Computed values

cubic magnesium aluminium oxide (Fd-3m, no. 227), cleavage fracture on (311) planes, spinel structure, a cut that shares one atomic plane's atoms between the two sides, with O outermost on both sides by r2SCAN meta-GGA -> P-wave modulus perpendicular to the plane 346 GPa